## Σ27(115) GB in Cu
r2SCAN results
grain boundary energy per unit area: 0.805 J/m^2
excess free volume: 0.174 angstrom
specific GB resistivity γ: 0.0819 fΩ m²

## O on Al(111)
HSE06 (our DFT code, free layers: 2, k points: 12, layers: 4) results
remark: may be unconverged
work-function change Δφ at 1/4 monolayer: -0.10 eV

## oxygen on Os(0001) at -2% strain
the mean of r²SCAN and BEEF-vdW results
ΔE_ads(O, θ = 1/4 ML): -2.40 eV
differential O adsorption energy from 1/4 to 1/2 ML: -1.99 eV
work-function change Δφ at 1/4 monolayer: 0.05 eV
perpendicular O vibrational frequency at 1/4 ML: 527 cm^-1
energy of interchanging the first and second layers of the O-covered surface: 0.00 eV per atom

## Mo Σ3(111) with substitutional S at the compressed GB site
r²SCAN (CP2K, on a learned potential's structure) results
specific GB resistivity γ: 1.271 fΩ m²

## O-covered Be–Co–Be(0001) surface under a strain of +9%
PET-MAD (a learned potential) results
ΔE_ads(O, θ = 1/4 ML): -5.76 eV
differential O adsorption energy from 1/4 to 1/2 ML: -5.80 eV
differential O adsorption energy from 1/2 to 1 ML: -5.57 eV
perpendicular O vibrational frequency at 1/4 ML: 456 cm^-1

## variant 2 of the Ru (11-24) GB
LDA (CP2K, on a learned potential's structure) results
specific GB resistivity γ: 0.6704 fΩ m²

## O2 on pristine Co(0001)
r²SCAN (VASP) results
energy barrier for O2 dissociation: 0.00 eV
ΔE for dissociative adsorption of O2: -5.24 eV
work function prior to adsorption of O2: 5.04 eV

## atomic oxygen on an Al monolayer on Ti/Al(111)
PET-MAD (a learned potential) results
ΔE_ads(O, θ = 1/4 ML): -5.29 eV
differential O adsorption energy from 1/4 to 1/2 ML: -5.45 eV
differential O adsorption energy from 1/2 to 1 ML: -6.17 eV
perpendicular O vibrational frequency at 1/4 ML: 363 cm^-1

## oxygen on Pt(111), after 30 L of O2 at 700 K
BEEF-vdW (VASP) results
differential O adsorption energy at the final coverage: -0.955 eV
E_ads,avg(O): -0.951 eV

## a-Ti0.33Si0.67/Si interface model 3 with S_Si in plane 1 (site 1, 4 Si in the first shell)
r²SCAN (VASP, relaxed) results
bulk-to-site segregation energy: -1.06 eV
change in electron barrier height (ΔΦB,n): -0.449 eV
V_doped − V_undoped: 3.24 Å³

## 2-fold supercell of the (10-12) ruthenium grain boundary with oxygen occupying interstice 1
PET-MAD (a learned potential) results
average segregation energy per defect: -0.543 eV
grain boundary energy per unit area: 0.485 J/m^2
excess free volume: 0.260 angstrom

## O-covered Pd(111) under a strain of +1.5%
the mean of r²SCAN and BEEF-vdW results
ΔE_ads(O, θ = 1/4 ML): -1.47 eV
differential O adsorption energy from 1/4 to 1/2 ML: -0.755 eV
differential O adsorption energy from 1/2 to 1 ML: 0.443 eV
work-function change Δφ at 1/4 monolayer: 0.56 eV
perpendicular O vibrational frequency at 1/4 ML: 427 cm^-1
energy of interchanging the first and second layers of the O-covered surface: 0.00 eV per atom

## 4× W Σ5(310) grain-boundary supercell with B inserted interstitially at site 1
PET-MAD (a learned potential) results
average segregation energy per defect: -3.94 eV
excess free volume: 0.369 angstrom

## O-covered Ir–Os–Ir(111) surface under a strain of -4.4%
the mean of r²SCAN and BEEF-vdW results
ΔE_ads(O, θ = 1/4 ML): -1.27 eV
differential O adsorption energy from 1/4 to 1/2 ML: -0.841 eV
work-function change Δφ at 1/4 monolayer: 0.50 eV
perpendicular O vibrational frequency at 1/4 ML: 528 cm^-1
energy of interchanging the first and second layers of the O-covered surface: -0.14 eV per atom

## interstitial P in the amorphous film of an a-Ti0.50(Si,Ge)0.50/Si0.5Ge0.5 contact (site 3, 2 Ti, 3 Ge and 2 Si neighbors, sample 21)
PET-MAD (a learned potential, unrelaxed) results
bulk-to-site segregation energy: 2.31 eV

## oxygen on a monolayer of Ir on Cd on Ag(111) at +4% strain
BEEF-vdW (Quantum ESPRESSO) results
ΔE_ads(O, θ = 1/4 ML): -3.05 eV
differential O adsorption energy from 1/4 to 1/2 ML: -1.88 eV
differential O adsorption energy from 1/2 to 1 ML: -1.62 eV
work-function change Δφ at 1/4 monolayer: -0.15 eV
perpendicular O vibrational frequency at 1/4 ML: 265 cm^-1

## oxygen atom moving along Si(III)-Si(III)-O at the interface between (001)-oriented silicon and SiO2 (model B, entry no. 3, Si-Si bond length of 2.26 Å and Si-O-Si bond angle of 128 degrees)
PET-MAD (a learned potential) results
final-state energy relative to the initial state of the hop: 5.92 eV
energy barrier for the hop: 6.48 eV

## Σ5(310) Mo grain boundary with C at interstitial sites 1 and 2 and O at the tight substitutional site
PET-MAD (a learned potential) results
average segregation energy per defect: -1.32 eV
grain boundary energy per unit area: -2.39 J/m^2
excess free volume: 1.47 angstrom

## (110) twist grain boundary (Σ = 3) of Mo with O inserted interstitially in cavity 1
LDA (Quantum ESPRESSO, on a learned potential's structure) results
average segregation energy per defect: -1.43 eV
grain boundary energy per unit area: -0.393 J/m^2

## Ge diffusion in a-SiO2 model G along Si⁴⁺–O–Si⁴⁺ linkage 10 (∠Si–O–Si = 124°)
PET-MAD (a learned potential) results
final-state energy relative to the initial state of the hop: -0.228 eV
energy barrier for the hop: 0.785 eV

## O hopping along Ge(for Si³⁺)-CH2(for O)-Ge(for Si⁴⁺) at a Si(001)/SiO2 interface, model A (across 1: Si-O-Si 118°)
PET-MAD (a learned potential) results
formation energy with the atom's chemical potential taken in crystalline Si: 1.61 eV
energy barrier for the hop: 1.86 eV

## silicon migration pathway O–Si(IV)–O at the interface between (001) silicon and SiO2 (model A, around site 27, 148° and 154° Si–O–Si angles)
PET-MAD (a learned potential) results
formation energy with the atom's chemical potential taken in crystalline Si: 4.14 eV
final-state energy relative to the initial state of the hop: 0.0181 eV

## substitutional In on Si site 1 (1 Ti and 4 Si neighbors) in layer 1 of the a-Ti0.50Si0.50/Si interface (sample 10)
r2SCAN results
V_doped − V_undoped: 8.88 Å³
energy retained once the dopant has been removed: 0.00054 eV
absolute residual ΔV after dopant removal: 0.040 Å³

## B for Si in plane 4 (site 1, with 2 Ge and 2 Si as neighbours) at a contact of amorphous Ti0.50(Si,Ge)0.50 on Si0.5Ge0.5, sample 14
a tunnelling model on HSE06 with spin–orbit coupling results
decimal logarithm of the specific contact resistivity in ohm cm²: -9.37

## B migration along Ge–O–Si⁴⁺ (Ge replacing Si³⁺) at the Si(110)/SiO2 interface under +4.4% strain (model A, across bridge 19, Si–O–Si angle 143°)
PET-MAD (a learned potential) results
final-state energy relative to the initial state of the hop: -0.181 eV
energy barrier for the hop: 0.78 eV

## Ge diffusion jump via O-Zn-O, with Zn occupying the Si⁴⁺ site, in SiO2/Si(001) interface model B (around site 8, ∠Si-O-Si = 134° and 144°)
PET-MAD (a learned potential) results
formation energy with the atom's chemical potential taken in crystalline Si: -0.0932 eV
energy barrier for the hop: 1.32 eV

## S-doped Ru (11-23) GB (substitutional, loose site)
r2SCAN results
average segregation energy per defect: -2.63 eV
grain boundary energy per unit area: 0.346 J/m^2
excess free volume: 0.651 angstrom
specific GB resistivity γ: 0.9471 fΩ m²

## W Σ11(332) grain boundary with O at interstitial site 3 and H substituted at the loose site
r2SCAN results
average segregation energy per defect: -1.57 eV
grain boundary energy per unit area: 0.416 J/m^2
excess free volume: 1.12 angstrom
specific GB resistivity γ: 2.091 fΩ m²

## oxygen on a monolayer of V on Ir(111)
r²SCAN (VASP) results
ΔE_ads(O, θ = 1/4 ML): -6.10 eV
differential O adsorption energy from 1/4 to 1/2 ML: -5.29 eV
differential O adsorption energy from 1/2 to 1 ML: -4.06 eV
perpendicular O vibrational frequency at 1/4 ML: 541 cm^-1

## O/Re(1 ML)/Os(0001) (ε = +2%)
r²SCAN (our DFT code, free layers: 2, k points: 12, layers: 4) results
ΔE_ads(O, θ = 1/4 ML): -3.87 eV
differential O adsorption energy from 1/4 to 1/2 ML: -3.72 eV
differential O adsorption energy from 1/2 to 1 ML: -3.43 eV
perpendicular O vibrational frequency at 1/4 ML: 526 cm^-1

## O on Hf(0001)
r²SCAN (our DFT code) results
ΔE_ads(O, θ = 1/4 ML): -6.39 eV
differential O adsorption energy from 1/4 to 1/2 ML: -6.25 eV
differential O adsorption energy from 1/2 to 1 ML: -5.64 eV
perpendicular O vibrational frequency at 1/4 ML: 446 cm^-1

## C hopping along C(for Si²⁺)-O-Si²⁺ at a Si(001)/SiO2 interface, model A (across 7: Si-O-Si 138°)
PET-MAD (a learned potential) results
formation energy with the atom's chemical potential taken in crystalline Si: 0.495 eV
final-state energy relative to the initial state of the hop: 1.58 eV